Calculated properties

Compound; Space group; Case; Functional; Density of states within about 0.4 eV of the Fermi energy [states/eV per atom]
CaRh2B2; Fddd; neutral Ca-on-Rh antisite, 30-atom cell; DFT (PBEsol); 0.324